Formula; Symmetry; System; Theory; Result
beta-GaS; -; +2.4% shear strain between [1-100] and [0001]; DFT-LDA; "strain-induced change in total energy 0.466 meV atom⁻¹; shear stress 0.296 GPa"
Pb3ZnSTe2Se; Pm; +2.4% uniaxial strain along [001]; DFT (PBEsol); "strain-induced change in total energy 1.499 meV atom⁻¹; axial stress under uniaxial loading (tensile positive) 0.678 GPa"
4H-ZnS; P63mc; +0.8% uniaxial strain along [0001]; DFT (PBEsol); "strain-induced change in total energy 0.423 meV atom⁻¹; axial stress under uniaxial loading (tensile positive) 0.972 GPa"
SnSi6C; P-42m, #111; -1.2% biaxial strain in the (001) plane; BLYP; "strain-induced change in total energy 2.810 meV atom⁻¹; ⟨σ∥⟩ (tension positive) -1.873 GPa"